{"compound": "ordered NaAlSe0.5S1.5", "space_group": "Fmm2", "method": "r2SCAN", "static k value": 12.5}